First-principles data

4H-SiC, pair made of aluminum on the silicon site and chlorine on the carbon site (AlSi–ClC), 4H polytype, charge -1, spin 1/2, on the hexagonal site of C and the quasi-cubic site of Si, about C1 symmetry, nucleus: Cl with 2 Si at 2.17 to 2.47 Å and 1 Al at 2.25 Å, part of the defect, 2.47 Å from the atom with the most spin by HSE (remark: the isotropic part lacks core polarization; in a test radical the isotropic part was over 25% off the all-electron value) -> isotropic ³⁵Cl hyperfine coupling a 40.6 MHz, axial ³⁵Cl hyperfine coupling b (A∥ = a + 2b) 2.29 MHz